Computed values

## BaNiO2 (Cmcm, No. 63)
r2SCAN+U results
isochoric specific heat at 298 K: 0.355 J/(g K)

## α-Na2PtO3 (C2/c)
DFT (r2SCAN) results
isochoric specific heat at 298 K: 0.406 J/(g K)

## ordered CaSe0.5S0.5 (P4/mmm, No. 123)
DFT (r2SCAN) results
isochoric specific heat at 298 K: 0.490 J/(g K)

## polar orthorhombic zirconia
DFT (r2SCAN) results
isochoric specific heat at 298 K: 0.458 J/(g K)

## F4NiZn (P-1, No. 2)
r2SCAN+U results
isochoric specific heat at 298 K: 0.638 J/(g K)

## β-zirconium nitride iodide
r2SCAN+rVV10 results
isochoric specific heat at 298 K: 0.270 J/(g K)

## Cs3F7Ge (P4/mbm, No. 127)
DFT (r2SCAN) results
isochoric specific heat at 298 K: 0.396 J/(g K)

## Mn2Na3O6Sb (C2/m, No. 12)
r2SCAN+U results
isochoric specific heat at 298 K: 0.616 J/(g K)

## AgF6GaNi (P-31c, No. 163)
r2SCAN+U results
isochoric specific heat at 298 K: 0.542 J/(g K)

## Mg2GeO4 (Fd-3m)
DFT (r2SCAN) results
isochoric specific heat at 298 K: 0.664 J/(g K)

## layered LiCoO2 (R-3m)
r2SCAN+U results
isochoric specific heat at 298 K: 0.709 J/(g K)

## AgAlSe4Si (I-4, No. 82)
r2SCAN+rVV10 results
isochoric specific heat at 298 K: 0.331 J/(g K)

## MgMnS8Sc4 (R3m, No. 160)
DFT (r2SCAN) results
isochoric specific heat at 298 K: 0.610 J/(g K)

## zincblende gallium nitride
DFT (r2SCAN) results
isochoric specific heat at 298 K: 0.417 J/(g K)

## HgBeS2 (I-42d)
DFT (r2SCAN) results
isochoric specific heat at 298 K: 0.308 J/(g K)

## FeNi2O6Sb (R3, No. 146)
r2SCAN+U results
isochoric specific heat at 298 K: 0.482 J/(g K)